Task: estimate the DFT (r2SCAN) result for W_{V} in KVCl6 (space group F-43m) (1 in 4).
Answer: total magnetic moment per cell 1 μB and highest spin moment of any atom 0.339 μB

Task: estimate the DFT (PBEsol) result for La substituting for Sr in SrGeOSe2 (space group P212121) (1 in 8).
Answer: total magnetic moment per cell 1 μB and highest spin moment of any atom 0.189 μB

Task: estimate the r²SCAN+D4 result for neutral V_{Hg} in Cd2HgZnSe4 (space group Amm2) (32-atom cell) (remark: doubtful: the moment doesn't fit the electron count, so bands are partly filled on this k-mesh).
Answer: total magnetic moment per cell 0.596 μB and highest spin moment of any atom 0.114 μB

Task: estimate the AK13 result for neutral V_{Zn} (site 2 of 8) in MgCdZn8Te10 (space group P1) (40-atom cell) (remark: doubtful: the moment doesn't fit the electron count, so bands are partly filled on this k-mesh).
Answer: total magnetic moment per cell 1.779 μB and highest spin moment of any atom 0.246 μB

Task: estimate the r²SCAN+D3(BJ)-ATM result for N_{O} (next to 1 Hf and 1 Zr) in Ba3Hf2ZrO9 (space group P-3m1) (1 in 18).
Answer: total magnetic moment per cell 1 μB and highest spin moment of any atom 0.699 μB

Task: estimate the r²SCAN+D3(BJ)-ATM result for Na_{Sr} (site 2 of 2) in Sr4RuGaO8 (space group Cmmm) (12.5% Na) (remark: not the ground state).
Answer: total magnetic moment per cell 5 μB and highest spin moment of any atom 1.456 μB

Task: estimate the HSE03 result for neutral Ta_{Mo} (site 2 of 2) in VMo2TaS8 (space group P3m1) (36-atom cell) (remark: doubtful).
Answer: total magnetic moment per cell 5.133 μB

Task: estimate the HSE06+D3(BJ) result for Ru_{Tc} in TcCl3 (technetium(III) chloride) (space group R-3m) (1 in 6).
Answer: total magnetic moment per cell 1 μB